Relaxed structures from a DFT study of Cd on Ga's site next to interstitial Ga in GaN (P63mc)

They can include metastable forms and reference structures, such as a clean host or a free molecule. Learned potentials proposed many of the starting structures, and made any amorphous part.

A periodic cell (CdGa78N78, charge +2), relaxed in HSE06:
157
Lattice="11.1469 -2.7582 5.178 -1.5924 -8.2745 10.356 6.3697 -5.5163 -10.356" pbc="T T T"
N 7.967 -6.431 -8.363
Ga 6.348 -7.371 -7.801
N 4.701 -4.619 -5.872
N 6.338 -7.379 -5.848
N 9.597 -7.395 -5.848
N 12.752 -7.355 -5.803
Ga 7.971 -6.577 -5.329
Ga 6.357 -9.212 -5.18
Ga 4.762 -6.444 -5.192
Ga 11.168 -6.447 -5.206
Ga 7.824 -4.517 -3.668
N 6.245 -3.61 -3.365
N 9.56 -9.282 -3.258
N 7.974 -6.477 -3.337
N 6.378 -9.183 -3.224
N 12.736 -9.2 -3.226
N 15.913 -9.206 -3.239
N 4.789 -6.428 -3.24
N 11.148 -6.44 -3.239
N 3.169 -3.675 -3.232
Ga 9.609 -7.512 -2.677
Ga 11.173 -10.156 -2.591
Ga 4.782 -10.105 -2.59
Ga 7.943 -10.142 -2.587
Ga 14.328 -10.128 -2.595
Ga 12.752 -7.372 -2.591
Ga 15.893 -7.374 -2.641
Ga 6.366 -7.347 -2.591
Ga 4.754 -4.599 -2.596
Cd 9.047 -5.221 -1.719
N 9.524 -7.333 -0.658
N 11.116 -4.587 -0.653
N 6.371 -12.871 -0.618
N 4.783 -10.114 -0.635
N 7.964 -10.113 -0.635
N 11.146 -10.11 -0.646
N 14.326 -10.119 -0.642
N 6.366 -7.35 -0.637
N 12.717 -7.359 -0.642
N 3.19 -7.347 -0.649
N 4.782 -4.591 -0.65
N 3.185 -1.837 -0.632
N 7.955 -4.591 -0.115
Ga 7.963 -11.954 0.006
Ga 11.152 -11.952 -0.012
Ga 14.329 -11.956 -0.004
Ga 4.786 -11.945 0.016
Ga 3.194 -9.183 -0.019
Ga 6.366 -9.197 -0.013
Ga 9.558 -9.205 -0.009
Ga 12.74 -9.201 -0.004
Ga 11.16 -6.451 0.036
Ga 4.768 -6.427 0.001
Ga 14.29 -6.432 -0.001
Ga 3.184 -3.681 -0.009
Ga 1.603 -0.916 0.02
Ga 6.33 -3.655 0.055
Ga 7.869 -6.518 0.22
N 9.566 -14.71 1.938
N 11.161 -11.945 1.937
N 14.342 -11.946 1.946
N 3.193 -9.177 1.931
N 6.376 -9.184 1.936
N 9.569 -9.185 1.936
N 12.746 -9.189 1.944
N 1.596 -6.428 1.943
N 3.183 -3.689 1.943
N 4.775 -11.948 1.986
N 7.961 -11.949 1.981
N 4.782 -6.437 1.954
N 11.139 -6.431 1.969
N 6.336 -3.659 2.011
N 7.954 -6.488 2.104
N 9.597 -3.642 2.114
Ga 9.583 -12.878 2.544
Ga 4.781 -10.079 2.544
Ga 3.214 -1.857 2.549
Ga 6.366 -12.865 2.574
Ga 12.752 -12.868 2.57
Ga 7.97 -10.084 2.556
Ga 11.157 -10.109 2.573
Ga 14.335 -10.11 2.579
Ga 9.574 -7.372 2.642
Ga 12.738 -7.359 2.594
Ga 3.182 -7.343 2.583
Ga 1.591 -4.597 2.583
Ga 4.771 -4.604 2.604
Ga 7.948 -4.59 2.591
Ga 6.375 -1.832 2.605
Ga 6.336 -7.375 2.652
Ga 11.177 -4.604 2.65
N 9.61 -12.887 4.503
N 12.763 -12.87 4.52
N 1.585 -10.11 4.537
N 7.973 -10.073 4.509
N 11.151 -10.103 4.526
N 4.758 -10.042 4.49
N 12.742 -7.355 4.539
N 3.172 -7.338 4.537
N 1.582 -4.6 4.536
N 14.338 -15.612 4.593
N 6.349 -12.857 4.647
N 6.359 -7.367 4.584
N 9.569 -7.356 4.576
N 4.787 -4.62 4.551
N 7.961 -4.601 4.553
N 11.167 -4.602 4.587
Ga 8.091 -11.89 5.03
Ga 4.579 -11.842 5.002
Ga 11.2 -11.934 5.13
Ga 3.194 -3.731 5.143
Ga 12.738 -14.696 5.18
Ga 3.16 -9.156 5.181
Ga 6.37 -9.196 5.187
Ga 9.573 -9.182 5.19
Ga 12.746 -9.189 5.169
Ga 1.583 -6.435 5.181
Ga 4.771 -6.448 5.196
Ga 7.963 -6.436 5.182
Ga 11.159 -6.443 5.196
Ga 6.376 -3.685 5.174
Ga 9.551 -3.684 5.166
N 8.006 -11.945 7.022
N 12.723 -14.696 7.126
N 11.223 -11.915 7.089
N 3.177 -9.186 7.13
N 6.374 -9.224 7.134
N 9.55 -9.211 7.14
N 4.778 -6.465 7.142
N 1.581 -6.449 7.133
N 7.959 -6.449 7.135
N 11.144 -6.45 7.137
Ga 9.722 -12.846 7.681
Ga 12.784 -12.867 7.764
Ga 1.591 -10.113 7.769
Ga 4.767 -10.099 7.766
Ga 7.961 -10.121 7.782
Ga 11.162 -10.086 7.769
Ga -0.006 -7.361 7.779
Ga 3.175 -7.356 7.776
Ga 6.375 -7.374 7.767
Ga 9.549 -7.362 7.768
N 4.778 -10.12 9.71
N 7.962 -10.113 9.735
N 11.14 -10.115 9.719
N 3.182 -7.351 9.728
N 6.37 -7.362 9.718
N 9.549 -7.36 9.72
Ga 3.188 -9.194 10.343
Ga 11.15 -11.941 10.363
Ga 6.36 -9.191 10.364
Ga 9.558 -9.183 10.366
Ga 7.989 -11.833 10.585
N 11.145 -11.956 12.31
N 6.377 -9.197 12.316
N 9.56 -9.185 12.319
Ga 7.973 -10.066 13.014

A periodic cell (CdGa78N78), relaxed in HSE06:
157
Lattice="11.1469 -2.7582 5.178 -1.5924 -8.2745 10.356 6.3697 -5.5163 -10.356" pbc="T T T"
N 7.97 -6.44 -8.407
Ga 6.359 -7.367 -7.809
N 6.349 -7.379 -5.867
N 9.602 -7.386 -5.882
N 4.757 -4.603 -5.868
N 12.737 -7.337 -5.745
Ga 7.985 -6.493 -5.348
Ga 6.367 -9.215 -5.215
Ga 4.783 -6.432 -5.211
Ga 11.133 -6.432 -5.163
Ga 9.548 -9.188 -5.147
N 8.029 -6.56 -3.455
N 6.296 -3.555 -3.455
N 6.369 -9.229 -3.259
N 15.923 -9.197 -3.25
N 3.154 -3.657 -3.257
N 9.559 -9.202 -3.2
N 12.749 -9.192 -3.211
N 4.785 -6.428 -3.245
N 11.142 -6.435 -3.214
Ga 7.873 -4.647 -3.008
Ga 6.429 -7.395 -2.729
Ga 4.774 -4.522 -2.726
Ga 4.773 -10.107 -2.599
Ga 7.966 -10.115 -2.586
Ga 11.158 -10.119 -2.594
Ga 14.339 -10.112 -2.592
Ga 9.556 -7.359 -2.598
Ga 12.738 -7.353 -2.594
Ga 15.915 -7.361 -2.632
Ga 6.699 -5.327 -1.178
N 2.972 -7.468 -0.739
N 6.603 -7.33 -0.717
N 4.915 -4.403 -0.717
N 6.37 -12.862 -0.631
N 4.784 -10.078 -0.642
N 7.974 -10.104 -0.635
N 11.167 -10.123 -0.642
N 14.339 -10.11 -0.642
N 9.634 -7.373 -0.626
N 12.751 -7.352 -0.645
N 11.125 -4.594 -0.619
N 3.194 -1.825 -0.634
Ga 11.163 -11.951 -0.003
Ga 4.784 -11.929 -0.004
Ga 7.962 -11.937 -0.007
Ga 14.344 -11.948 -0.016
Ga 6.391 -9.168 -0.017
Ga 9.59 -9.223 0.001
Ga 12.746 -9.191 -0.015
Ga 11.192 -6.432 0.021
Ga 14.33 -6.428 -0.034
Ga 3.213 -3.673 -0.016
Ga 1.598 -0.912 0.001
Cd 4.644 -6.508 0.121
N 7.909 -4.628 0.145
Ga 9.567 -3.674 0.1
Ga 8.166 -6.608 0.291
Ga 6.324 -3.413 0.287
N 9.563 -14.685 1.94
N 11.154 -11.954 1.95
N 14.335 -11.962 1.926
N 4.776 -11.936 1.944
N 7.964 -11.936 1.942
N 3.159 -9.179 1.936
N 6.37 -9.173 1.931
N 12.726 -9.186 1.927
N 3.192 -3.699 1.933
N 9.567 -9.205 1.957
N 1.58 -6.448 1.958
N 11.15 -6.437 1.978
N 9.615 -3.645 2.051
N 7.995 -6.539 2.161
N 4.78 -6.435 2.24
N 6.294 -3.598 2.157
Ga 6.374 -12.863 2.549
Ga 4.765 -10.077 2.538
Ga 14.314 -10.12 2.549
Ga 7.964 -4.595 2.52
Ga 3.212 -1.853 2.543
Ga 9.553 -12.855 2.579
Ga 12.746 -12.863 2.592
Ga 7.957 -10.098 2.578
Ga 11.155 -10.124 2.594
Ga 12.747 -7.364 2.585
Ga 1.601 -4.61 2.587
Ga 11.171 -4.599 2.629
Ga 3.159 -7.363 2.656
Ga 6.36 -7.385 2.711
Ga 9.617 -7.405 2.695
Ga 4.744 -4.591 2.71
Ga 6.361 -1.76 2.691
N 6.365 -12.872 4.499
N 9.547 -12.877 4.531
N 12.707 -12.904 4.54
N 1.583 -10.104 4.54
N 7.941 -10.107 4.532
N 11.092 -10.124 4.546
N 4.768 -10.05 4.472
N 12.775 -7.368 4.539
N 1.602 -4.601 4.541
N 7.964 -4.597 4.531
N 14.337 -15.611 4.571
N 3.155 -7.361 4.6
N 6.381 -7.368 4.64
N 9.59 -7.373 4.617
N 4.767 -4.591 4.64
N 11.166 -4.61 4.572
Ga 4.742 -11.897 5.008
Ga 7.966 -11.945 5.128
Ga 12.738 -14.709 5.204
Ga 11.134 -11.96 5.181
Ga 14.285 -11.972 5.159
Ga 3.176 -9.194 5.193
Ga 6.359 -9.204 5.204
Ga 9.528 -9.215 5.211
Ga 12.689 -9.219 5.175
Ga 1.577 -6.433 5.2
Ga 4.768 -6.445 5.202
Ga 7.979 -6.423 5.191
Ga 11.183 -6.447 5.202
Ga 6.383 -3.681 5.19
Ga 9.551 -3.683 5.154
N 12.734 -14.7 7.142
N 7.933 -11.97 7.098
N 11.119 -11.96 7.138
N 3.181 -9.18 7.145
N 11.155 -6.456 7.14
N 1.584 -6.431 7.147
N 7.972 -6.434 7.145
N 6.371 -9.201 7.152
N 9.53 -9.223 7.156
N 4.78 -6.443 7.154
Ga 9.523 -12.878 7.779
Ga 12.726 -12.863 7.767
Ga 1.594 -10.1 7.767
Ga 4.774 -10.106 7.755
Ga 7.937 -10.144 7.789
Ga 11.134 -10.122 7.779
Ga -0.005 -7.35 7.772
Ga 6.378 -7.355 7.764
Ga 9.551 -7.372 7.762
Ga 3.182 -7.344 7.768
N 7.951 -10.14 9.742
N 11.139 -10.115 9.731
N 4.802 -10.034 9.725
N 9.552 -7.374 9.711
N 3.185 -7.327 9.719
N 6.385 -7.343 9.718
Ga 3.181 -9.146 10.347
Ga 11.139 -11.949 10.365
Ga 6.398 -9.156 10.376
Ga 9.547 -9.203 10.364
N 11.153 -11.947 12.317
N 6.372 -9.192 12.329
N 9.554 -9.186 12.316
Ga 7.972 -10.093 12.984

A periodic cell (CdGa78N78, charge +2), relaxed in DD-r2SCAN (18.4% exact exchange):
157
Lattice="11.0986 -2.7462 5.1569 -1.5855 -8.2385 10.3138 6.342 -5.4924 -10.3138" pbc="T T T"
N 7.93 -6.402 -8.331
Ga 6.317 -7.338 -7.772
N 4.678 -4.598 -5.85
N 9.553 -7.362 -5.827
N 6.307 -7.346 -5.827
N 12.693 -7.322 -5.782
Ga 7.933 -6.548 -5.311
Ga 6.326 -9.171 -5.162
Ga 4.737 -6.415 -5.173
Ga 11.116 -6.418 -5.187
Ga 7.79 -4.498 -3.656
N 6.218 -3.594 -3.352
N 7.936 -6.45 -3.329
N 9.515 -9.242 -3.248
N 12.677 -9.159 -3.215
N 15.841 -9.165 -3.229
N 6.348 -9.143 -3.214
N 4.765 -6.399 -3.23
N 11.095 -6.41 -3.227
N 3.153 -3.659 -3.221
Ga 9.563 -7.481 -2.668
Ga 4.758 -10.06 -2.582
Ga 7.905 -10.098 -2.579
Ga 11.121 -10.112 -2.583
Ga 14.263 -10.083 -2.587
Ga 6.335 -7.315 -2.584
Ga 12.693 -7.338 -2.582
Ga 15.821 -7.341 -2.632
Ga 4.731 -4.578 -2.587
Cd 9.008 -5.199 -1.718
N 9.479 -7.301 -0.658
N 11.065 -4.565 -0.654
N 6.34 -12.815 -0.618
N 4.76 -10.07 -0.636
N 7.927 -10.069 -0.635
N 11.095 -10.065 -0.646
N 14.26 -10.074 -0.643
N 3.173 -7.314 -0.649
N 6.336 -7.317 -0.638
N 12.659 -7.326 -0.642
N 4.758 -4.57 -0.649
N 3.168 -1.828 -0.631
N 7.916 -4.569 -0.119
Ga 4.762 -11.892 0.014
Ga 7.925 -11.901 0.004
Ga 11.101 -11.899 -0.014
Ga 14.264 -11.903 -0.007
Ga 6.335 -9.156 -0.016
Ga 9.514 -9.163 -0.011
Ga 12.681 -9.161 -0.006
Ga 3.178 -9.142 -0.022
Ga 4.744 -6.398 -0.001
Ga 11.109 -6.422 0.034
Ga 14.225 -6.403 -0.003
Ga 3.167 -3.664 -0.011
Ga 1.593 -0.911 0.018
Ga 6.299 -3.638 0.053
Ga 7.831 -6.487 0.216
N 9.522 -14.645 1.927
N 11.11 -11.892 1.927
N 14.277 -11.893 1.935
N 3.177 -9.136 1.92
N 6.345 -9.143 1.925
N 9.525 -9.144 1.925
N 12.688 -9.148 1.933
N 1.587 -6.398 1.932
N 4.759 -6.408 1.943
N 3.166 -3.672 1.933
N 4.752 -11.896 1.976
N 7.924 -11.896 1.97
N 11.088 -6.402 1.958
N 6.305 -3.641 2.002
N 7.916 -6.458 2.092
N 9.552 -3.626 2.103
Ga 9.539 -12.821 2.532
Ga 4.758 -10.034 2.532
Ga 7.933 -10.038 2.543
Ga 3.197 -1.848 2.537
Ga 6.336 -12.808 2.564
Ga 12.694 -12.811 2.557
Ga 11.106 -10.064 2.56
Ga 14.27 -10.065 2.565
Ga 3.166 -7.31 2.57
Ga 6.306 -7.342 2.639
Ga 9.53 -7.339 2.629
Ga 12.68 -7.326 2.581
Ga 1.581 -4.576 2.57
Ga 4.747 -4.583 2.591
Ga 7.911 -4.569 2.579
Ga 11.125 -4.583 2.637
Ga 6.345 -1.822 2.592
N 9.566 -12.83 4.482
N 12.705 -12.813 4.499
N 1.575 -10.065 4.516
N 11.099 -10.058 4.505
N 4.735 -9.998 4.47
N 7.935 -10.028 4.487
N 3.155 -7.305 4.515
N 12.684 -7.322 4.517
N 1.571 -4.58 4.515
N 4.764 -4.6 4.53
N 7.923 -4.58 4.532
N 14.273 -15.543 4.571
N 6.319 -12.801 4.625
N 6.329 -7.334 4.562
N 9.525 -7.322 4.555
N 11.115 -4.581 4.566
Ga 4.557 -11.79 4.98
Ga 8.054 -11.836 5.006
Ga 11.149 -11.881 5.107
Ga 12.688 -9.148 5.146
Ga 3.178 -3.714 5.119
Ga 9.506 -3.667 5.143
Ga 12.68 -14.631 5.157
Ga 6.34 -9.154 5.164
Ga 3.143 -9.115 5.158
Ga 9.528 -9.141 5.167
Ga 1.573 -6.406 5.158
Ga 4.747 -6.419 5.173
Ga 7.925 -6.407 5.159
Ga 11.108 -6.413 5.172
Ga 6.345 -3.668 5.151
N 7.97 -11.891 6.988
N 12.665 -14.631 7.094
N 11.173 -11.862 7.057
N 6.344 -9.183 7.102
N 9.506 -9.17 7.108
N 3.16 -9.146 7.098
N 1.571 -6.42 7.101
N 4.755 -6.436 7.11
N 7.921 -6.42 7.104
N 11.092 -6.421 7.105
Ga 9.678 -12.787 7.647
Ga 12.726 -12.809 7.73
Ga 1.581 -10.068 7.735
Ga 4.744 -10.055 7.733
Ga 7.924 -10.076 7.747
Ga 11.111 -10.041 7.735
Ga -0.009 -7.328 7.745
Ga 3.158 -7.323 7.742
Ga 6.345 -7.341 7.733
Ga 9.505 -7.329 7.734
N 4.754 -10.074 9.668
N 7.925 -10.069 9.692
N 11.088 -10.07 9.676
N 3.165 -7.318 9.686
N 6.339 -7.33 9.676
N 9.504 -7.328 9.677
Ga 11.098 -11.889 10.319
Ga 3.171 -9.153 10.299
Ga 6.33 -9.151 10.319
Ga 9.513 -9.142 10.322
Ga 7.95 -11.781 10.539
N 11.093 -11.903 12.257
N 6.347 -9.156 12.263
N 9.515 -9.145 12.266
Ga 7.936 -10.022 12.959

A periodic cell (CdGa78N78), relaxed in DD-r2SCAN (18.4% exact exchange):
157
Lattice="11.0986 -2.7462 5.1569 -1.5855 -8.2385 10.3138 6.342 -5.4924 -10.3138" pbc="T T T"
N 7.934 -6.413 -8.373
Ga 6.33 -7.336 -7.778
N 9.558 -7.356 -5.859
N 6.319 -7.348 -5.844
N 4.734 -4.585 -5.844
N 12.679 -7.306 -5.721
Ga 7.948 -6.465 -5.328
Ga 6.338 -9.175 -5.193
Ga 4.761 -6.405 -5.19
Ga 9.505 -9.148 -5.125
Ga 11.082 -6.405 -5.141
N 7.992 -6.535 -3.444
N 6.265 -3.539 -3.444
N 6.339 -9.189 -3.246
N 9.516 -9.163 -3.187
N 12.692 -9.152 -3.197
N 15.853 -9.158 -3.237
N 4.762 -6.401 -3.231
N 11.091 -6.408 -3.201
N 3.139 -3.642 -3.243
Ga 7.833 -4.631 -2.99
Ga 6.4 -7.362 -2.717
Ga 4.753 -4.503 -2.714
Ga 4.75 -10.063 -2.589
Ga 7.929 -10.071 -2.575
Ga 11.108 -10.076 -2.583
Ga 14.275 -10.069 -2.581
Ga 9.512 -7.328 -2.587
Ga 12.68 -7.322 -2.583
Ga 15.845 -7.33 -2.621
Ga 6.67 -5.303 -1.169
N 2.952 -7.44 -0.74
N 6.574 -7.296 -0.715
N 4.895 -4.385 -0.715
N 6.341 -12.807 -0.629
N 7.937 -10.06 -0.633
N 11.116 -10.08 -0.639
N 14.274 -10.067 -0.639
N 4.762 -10.034 -0.64
N 9.59 -7.341 -0.624
N 12.694 -7.321 -0.642
N 11.075 -4.575 -0.616
N 3.179 -1.819 -0.631
Ga 4.761 -11.878 -0.004
Ga 7.926 -11.886 -0.007
Ga 11.112 -11.9 -0.002
Ga 14.28 -11.897 -0.016
Ga 9.547 -9.183 0.001
Ga 12.688 -9.151 -0.016
Ga 6.361 -9.127 -0.018
Ga 11.142 -6.404 0.021
Ga 14.266 -6.401 -0.033
Ga 3.199 -3.659 -0.016
Ga 1.589 -0.909 0.001
Cd 4.618 -6.484 0.123
N 7.873 -4.609 0.148
Ga 9.524 -3.658 0.102
Ga 8.13 -6.58 0.292
Ga 6.295 -3.398 0.288
N 9.52 -14.622 1.932
N 4.753 -11.885 1.936
N 7.927 -11.884 1.934
N 11.103 -11.903 1.942
N 14.27 -11.911 1.917
N 9.523 -9.166 1.948
N 3.143 -9.139 1.927
N 6.34 -9.132 1.922
N 12.668 -9.147 1.918
N 1.571 -6.422 1.95
N 3.177 -3.684 1.924
N 11.1 -6.41 1.97
N 9.572 -3.63 2.045
N 7.959 -6.512 2.154
N 4.758 -6.408 2.236
N 6.265 -3.583 2.15
Ga 6.345 -12.808 2.538
Ga 14.25 -10.077 2.538
Ga 4.743 -10.033 2.527
Ga 7.927 -4.576 2.512
Ga 3.196 -1.847 2.532
Ga 9.509 -12.8 2.57
Ga 12.688 -12.808 2.582
Ga 7.92 -10.055 2.568
Ga 11.104 -10.081 2.584
Ga 3.142 -7.332 2.647
Ga 12.69 -7.333 2.575
Ga 1.592 -4.591 2.577
Ga 11.121 -4.58 2.619
Ga 6.331 -7.354 2.702
Ga 9.574 -7.374 2.686
Ga 4.721 -4.571 2.701
Ga 6.332 -1.753 2.682
N 6.335 -12.817 4.479
N 9.502 -12.823 4.513
N 12.648 -12.85 4.521
N 1.575 -10.061 4.522
N 7.903 -10.065 4.513
N 11.04 -10.082 4.527
N 4.745 -10.006 4.453
N 12.719 -7.338 4.52
N 1.594 -4.582 4.522
N 7.927 -4.578 4.514
N 14.273 -15.543 4.553
N 3.139 -7.33 4.583
N 6.352 -7.337 4.623
N 9.547 -7.343 4.6
N 4.745 -4.572 4.622
N 11.116 -4.591 4.554
Ga 4.72 -11.846 4.986
Ga 7.928 -11.895 5.109
Ga 14.219 -11.922 5.138
Ga 9.508 -3.668 5.133
Ga 12.68 -14.647 5.184
Ga 11.082 -11.91 5.161
Ga 3.16 -9.155 5.172
Ga 6.329 -9.166 5.184
Ga 9.483 -9.176 5.191
Ga 12.629 -9.18 5.154
Ga 1.568 -6.405 5.18
Ga 4.745 -6.418 5.182
Ga 7.943 -6.396 5.171
Ga 11.133 -6.42 5.181
Ga 6.354 -3.665 5.17
N 12.677 -14.636 7.114
N 7.893 -11.921 7.071
N 11.068 -11.909 7.11
N 6.342 -9.162 7.123
N 9.486 -9.184 7.128
N 3.165 -9.141 7.117
N 1.575 -6.404 7.118
N 4.757 -6.416 7.126
N 7.936 -6.406 7.117
N 11.105 -6.43 7.111
Ga 9.477 -12.823 7.748
Ga 12.668 -12.808 7.736
Ga 1.586 -10.058 7.735
Ga 4.751 -10.063 7.724
Ga 11.084 -10.08 7.748
Ga -0.007 -7.32 7.74
Ga 3.166 -7.312 7.737
Ga 6.348 -7.325 7.733
Ga 9.508 -7.342 7.731
Ga 7.899 -10.103 7.759
N 7.914 -10.097 9.703
N 11.088 -10.072 9.692
N 4.78 -9.992 9.685
N 3.169 -7.295 9.68
N 6.355 -7.312 9.678
N 9.508 -7.343 9.671
Ga 11.089 -11.898 10.323
Ga 9.503 -9.164 10.322
Ga 3.166 -9.107 10.305
Ga 6.368 -9.117 10.334
N 11.103 -11.896 12.267
N 6.342 -9.153 12.279
N 9.511 -9.147 12.267
Ga 7.935 -10.05 12.932

A periodic cell (CdGa78N78, charge +2), relaxed in r2SCAN:
157
Lattice="11.1433 -2.7573 5.1844 -1.5919 -8.2718 10.3687 6.3676 -5.5145 -10.3687" pbc="T T T"
N 7.961 -6.429 -8.379
Ga 6.343 -7.368 -7.813
N 6.331 -7.376 -5.86
N 9.593 -7.392 -5.861
N 4.697 -4.617 -5.883
N 12.745 -7.352 -5.814
Ga 7.965 -6.575 -5.34
Ga 6.352 -9.208 -5.188
Ga 4.757 -6.441 -5.199
Ga 11.161 -6.444 -5.214
Ga 7.818 -4.515 -3.674
N 7.965 -6.482 -3.351
N 6.238 -3.606 -3.371
N 9.554 -9.278 -3.265
N 6.372 -9.18 -3.232
N 12.729 -9.196 -3.233
N 15.905 -9.202 -3.248
N 4.783 -6.426 -3.247
N 11.143 -6.437 -3.247
N 3.166 -3.674 -3.239
Ga 9.603 -7.508 -2.679
Ga 11.167 -10.151 -2.595
Ga 4.777 -10.101 -2.594
Ga 7.937 -10.137 -2.592
Ga 14.321 -10.123 -2.599
Ga 12.746 -7.369 -2.595
Ga 15.886 -7.371 -2.646
Ga 6.359 -7.345 -2.597
Ga 4.749 -4.598 -2.599
Cd 9.031 -5.212 -1.727
N 3.186 -7.344 -0.653
N 9.519 -7.332 -0.659
N 4.777 -4.589 -0.654
N 11.113 -4.584 -0.655
N 6.366 -12.866 -0.623
N 4.778 -10.11 -0.64
N 7.958 -10.11 -0.64
N 11.141 -10.107 -0.65
N 14.318 -10.115 -0.647
N 12.711 -7.356 -0.646
N 6.361 -7.347 -0.642
N 3.181 -1.836 -0.636
N 7.946 -4.587 -0.11
Ga 14.321 -11.951 -0.005
Ga 4.781 -11.941 0.014
Ga 7.957 -11.949 0.004
Ga 11.146 -11.948 -0.013
Ga 3.19 -9.179 -0.02
Ga 6.361 -9.194 -0.015
Ga 9.553 -9.202 -0.009
Ga 12.733 -9.198 -0.005
Ga 4.763 -6.424 0
Ga 11.154 -6.448 0.035
Ga 14.283 -6.429 -0.002
Ga 3.179 -3.679 -0.01
Ga 1.599 -0.915 0.018
Ga 6.322 -3.651 0.053
Ga 7.864 -6.517 0.218
N 9.561 -14.704 1.935
N 11.155 -11.94 1.936
N 14.334 -11.942 1.945
N 3.189 -9.174 1.93
N 6.37 -9.18 1.934
N 9.563 -9.182 1.935
N 12.739 -9.186 1.943
N 1.593 -6.425 1.942
N 3.179 -3.687 1.942
N 4.77 -11.944 1.984
N 7.956 -11.944 1.978
N 4.778 -6.434 1.953
N 11.133 -6.428 1.969
N 6.329 -3.656 2.011
N 7.948 -6.485 2.103
N 9.592 -3.64 2.113
Ga 9.577 -12.873 2.545
Ga 4.776 -10.075 2.546
Ga 3.21 -1.855 2.55
Ga 6.361 -12.86 2.577
Ga 12.745 -12.863 2.572
Ga 7.964 -10.079 2.557
Ga 11.151 -10.106 2.576
Ga 14.327 -10.106 2.581
Ga 9.569 -7.37 2.644
Ga 12.731 -7.356 2.596
Ga 3.179 -7.34 2.585
Ga 1.587 -4.594 2.585
Ga 4.766 -4.601 2.607
Ga 7.942 -4.587 2.592
Ga 6.37 -1.83 2.607
Ga 6.331 -7.372 2.654
Ga 11.171 -4.601 2.652
N 9.605 -12.883 4.503
N 12.756 -12.865 4.522
N 1.582 -10.105 4.539
N 7.967 -10.067 4.509
N 11.144 -10.099 4.529
N 4.754 -10.037 4.492
N 12.735 -7.352 4.541
N 3.168 -7.334 4.539
N 1.578 -4.598 4.538
N 14.33 -15.606 4.594
N 6.345 -12.852 4.647
N 6.354 -7.363 4.586
N 9.563 -7.352 4.578
N 4.783 -4.618 4.553
N 7.955 -4.599 4.554
N 11.16 -4.6 4.588
Ga 8.086 -11.884 5.032
Ga 4.575 -11.837 5.006
Ga 11.193 -11.93 5.136
Ga 3.191 -3.728 5.148
Ga 12.731 -14.691 5.185
Ga 3.156 -9.152 5.187
Ga 6.366 -9.191 5.192
Ga 9.567 -9.178 5.195
Ga 12.739 -9.185 5.175
Ga 1.58 -6.431 5.186
Ga 4.766 -6.445 5.201
Ga 7.957 -6.432 5.187
Ga 11.153 -6.44 5.201
Ga 6.371 -3.683 5.179
Ga 9.545 -3.682 5.171
N 8.006 -11.933 7.02
N 12.717 -14.691 7.131
N 11.217 -11.911 7.094
N 3.173 -9.182 7.135
N 6.37 -9.219 7.139
N 9.544 -9.205 7.145
N 4.774 -6.461 7.147
N 1.578 -6.445 7.138
N 7.954 -6.446 7.14
N 11.137 -6.447 7.142
Ga 9.715 -12.841 7.692
Ga 12.777 -12.862 7.773
Ga 1.588 -10.109 7.777
Ga 4.763 -10.094 7.775
Ga 7.957 -10.114 7.789
Ga 11.156 -10.082 7.778
Ga -0.009 -7.357 7.787
Ga 3.171 -7.352 7.784
Ga 6.371 -7.37 7.776
Ga 9.543 -7.358 7.777
N 4.773 -10.114 9.718
N 7.957 -10.109 9.743
N 11.134 -10.11 9.727
N 6.365 -7.359 9.726
N 9.543 -7.357 9.728
N 3.178 -7.347 9.736
Ga 11.145 -11.936 10.375
Ga 3.184 -9.189 10.354
Ga 6.356 -9.188 10.375
Ga 9.552 -9.179 10.377
Ga 7.986 -11.828 10.596
N 11.139 -11.951 12.322
N 6.372 -9.193 12.327
N 9.554 -9.182 12.33
Ga 7.968 -10.062 13.028
